Simulation summary

At the rev-vdW-DF2 level, a neutral Pd monovacancy (V<sub>Pd</sub>) in hexagonal CaPd<sub>2</sub>Sn (space group P6<sub>3</sub>/mmc, hexagonal) (32-atom cell) shows an electronic density of states near the Fermi level (within about 0.4 eV) of 0.512 states/eV per atom.
At the DFT (PBEsol) level, a neutral H interstitial in Cu14ZnIn (space group P4/mmm) (32-atom cell) shows an electronic density of states near the Fermi level (within about 0.4 eV) of 0.287 states/eV per atom.
At the LAK level, gamma-titanium aluminide (space group P4/mmm, tetragonal) shows an electronic density of states near the Fermi level (within about 0.4 eV) of 0.776 states/eV per atom.
According to optPBE-vdW, Li substituting for Al in hcp Al (space group P63/mmc) (4.17% Li) has an electronic density of states near the Fermi level (within about 0.4 eV) of 0.438 states/eV per atom.
According to SCAN, cubic Pd<sub>3</sub>TlH (space group Pm-3m, cubic) has an electronic density of states near the Fermi level (within about 0.4 eV) of 0.138 states/eV per atom.
At the DFT (PBEsol) level, Pd on the Pt site (Pd<sub>Pt</sub>) in tetragonal ZrPtIn<sub>5</sub> (space group P4/mmm, tetragonal) (1 in 4) shows an electronic density of states near the Fermi level (within about 0.4 eV) of 0.465 states/eV per atom.
At the vdW-DF3-opt1 level, trigonal Ta<sub>4</sub>Al<sub>2</sub>CN (space group P-3m1, trigonal) shows an electronic density of states near the Fermi level (within about 0.4 eV) of 0.310 states/eV per atom.
According to DFT-LDA, orthorhombic Sr<sub>4</sub>Cu<sub>3</sub>NiGe<sub>2</sub>Si<sub>2</sub> (space group Fmm2, orthorhombic) has an electronic density of states near the Fermi level (within about 0.4 eV) of 0.578 states/eV per atom.
According to DFT (r2SCAN), Fe on the Ir site (Fe<sub>Ir</sub>) (4-fold site) in tetragonal Mg<sub>2</sub>Ir<sub>5</sub>AlB<sub>2</sub> (space group P4/mbm, tetragonal) (1 in 20) has an electronic density of states near the Fermi level (within about 0.4 eV) of 0.265 states/eV per atom, a spin polarization ratio near the Fermi energy of -3.41 %, a net magnetic moment of the simulation cell (spin only) of 1.894 Bohr magnetons and a largest single-site spin moment (m<sub>max</sub>) of 2.295 Bohr magnetons.
At the HSE06+D3(BJ) level, neutral S on the Sn site (S<sub>Sn</sub>) (site 2 of 2) in trigonal Ta<sub>2</sub>Sn<sub>2</sub>S<sub>7</sub>Se (space group P3m1, trigonal) (48-atom cell) shows an electronic density of states near the Fermi level (within about 0.4 eV) of 0.242 states/eV per atom.
At the N12 level, Sn on the Si site (Sn<sub>Si</sub>) (4-fold site) in tetragonal ScPt<sub>2</sub>Si<sub>2</sub> (space group P4/nmm, tetragonal) (1 in 16) shows an electronic density of states near the Fermi level (within about 0.4 eV) of 0.478 states/eV per atom.
At the r2SCAN+SOC level, Ge substituting for Sb in Ba6PtSb2 (space group P31m) (1 in 6) shows an electronic density of states near the Fermi level (within about 0.4 eV) of 0.798 states/eV per atom.
According to SOGGA, Cd on the Sn site (Cd<sub>Sn</sub>) in orthorhombic RuCuSn<sub>4</sub> (space group Fmmm, orthorhombic) (1 in 16) has an electronic density of states near the Fermi level (within about 0.4 eV) of 0.419 states/eV per atom.
According to HSE03, Ag on the Rh site (Ag<sub>Rh</sub>) in hexagonal Rh<sub>6</sub>B<sub>2</sub>Sn<sub>3</sub>Bi<sub>2</sub> (space group P-62m, hexagonal) (1 in 12) has an electronic density of states near the Fermi level (within about 0.4 eV) of 0.394 states/eV per atom.
According to r2SCAN+rVV10, FeMnCo2Ni8 (space group P-31m) has an electronic density of states near the Fermi level (within about 0.4 eV) of 0.888 states/eV per atom, a spin polarization ratio near the Fermi energy of -66.22 % and a largest single-site spin moment (m<sub>max</sub>) of 3.420 Bohr magnetons.
According to r2SCAN+rVV10, neutral Rh on the Ti site (Rh<sub>Ti</sub>) in tetragonal MgTi<sub>2</sub>Rh<sub>3</sub> (space group P4/mmm, tetragonal) (24-atom cell) has an electronic density of states near the Fermi level (within about 0.4 eV) of 0.588 states/eV per atom.
According to DFT (r2SCAN), a neutral O interstitial in Ti8PdSi2Sb4 (space group C2) (30-atom cell) has an electronic density of states near the Fermi level (within about 0.4 eV) of 0.720 states/eV per atom.
At the TM level, orthorhombic NbAsSe (space group Immm, orthorhombic) shows an electronic density of states near the Fermi level (within about 0.4 eV) of 0.640 states/eV per atom.
At the hybrid DFT (HSE06) level, orthorhombic PdNi<sub>3</sub>B<sub>2</sub> (space group Fmm2, orthorhombic) shows an electronic density of states near the Fermi level (within about 0.4 eV) of 0.365 states/eV per atom.
According to optB88-vdW, monoclinic MnIrSi<sub>2</sub> (space group C2/m, monoclinic) has an electronic density of states near the Fermi level (within about 0.4 eV) of 0.306 states/eV per atom.
According to rVV10, Lu on the Hf site (Lu<sub>Hf</sub>) (site 2 of 4) in trigonal Hf<sub>4</sub>S<sub>3</sub>Se<sub>4</sub>Te (space group P3m1, trigonal) (1 in 12) has an electronic density of states near the Fermi level (within about 0.4 eV) of 0.169 states/eV per atom.
At the DFT (r2SCAN) level, a neutral Al monovacancy (V<sub>Al</sub>) in orthorhombic Ba<sub>4</sub>Au<sub>3</sub>Al (space group Pmm2, orthorhombic) (32-atom cell) shows an electronic density of states near the Fermi level (within about 0.4 eV) of 0.786 states/eV per atom.
At the optPBE-vdW level, monoclinic SnGe<sub>2</sub>Si<sub>3</sub>C<sub>2</sub> (space group Pm, monoclinic) shows an electronic density of states near the Fermi level (within about 0.4 eV) of 0.237 states/eV per atom.
At the hybrid DFT (HSE06) level, cubic V<sub>6</sub>WSi (space group Pm-3, cubic) shows an electronic density of states near the Fermi level (within about 0.4 eV) of 0.574 states/eV per atom.
According to hybrid DFT (HSE06), a neutral O vacancy in Zr6N2O (space group Pnnm) (36-atom cell) has an electronic density of states near the Fermi level (within about 0.4 eV) of 0.476 states/eV per atom.
At the hybrid DFT (HSE06) level, Mo on the Nb site (Mo<sub>Nb</sub>) (site 3 of 3) in monoclinic Nb<sub>5</sub>V (space group C2/m, monoclinic) (1 in 20) shows an electronic density of states near the Fermi level (within about 0.4 eV) of 1.060 states/eV per atom.
According to N12, a neutral O interstitial in YFe4Ni8 (space group C2/m) (26-atom cell) has an electronic density of states near the Fermi level (within about 0.4 eV) of 1.082 states/eV per atom, a spin polarization ratio near the Fermi energy of -47.62 %, a net magnetic moment of the simulation cell (spin only) of 26.93 Bohr magnetons and a largest single-site spin moment (m<sub>max</sub>) of 2.470 Bohr magnetons.
At the r2SCAN+rVV10 level, Sn substituting for Ni in Ti2Ni (space group Fd-3m) (1 in 8) shows an electronic density of states near the Fermi level (within about 0.4 eV) of 1.167 states/eV per atom.
At the hybrid DFT (HSE06) level, neutral Ni on the Sb site (Ni<sub>Sb</sub>) in trigonal Zr<sub>3</sub>Ti<sub>3</sub>NiSb<sub>2</sub> (space group P31m, trigonal) (27-atom cell) shows an electronic density of states near the Fermi level (within about 0.4 eV) of 0.683 states/eV per atom.
At the DFT (PBEsol) level, a neutral Cu vacancy (12-fold site) in Zr5Cu3 (space group P4/mmm) (32-atom cell) (remark: doubtful: the cells may differ in a second way, such as a distortion that only some of them made, so their differences needn't come from the stated change) shows an electronic density of states near the Fermi level (within about 0.4 eV) of 0.872 states/eV per atom.
According to DFT (r2SCAN), cubic Cu<sub>3</sub>AsS<sub>4</sub> (space group P-43m, cubic) has an electronic density of states near the Fermi level (within about 0.4 eV) of 0.348 states/eV per atom.
According to DFT (PBEsol), Y on the La site (Y<sub>La</sub>) (12-fold site) in rhombohedral La<sub>4</sub>O (space group R-3m, rhombohedral) (1 in 28) has an electronic density of states near the Fermi level (within about 0.4 eV) of 1.069 states/eV per atom.